Computed values

Task: estimate the revTPSS result for orthorhombic barium titanium tin oxide (Ba₃Ti₂SnO₉) [Pmm2] (remark: doubtful).
Answer: hole effective mass m_h* harmonically averaged over directions 1.157 m_0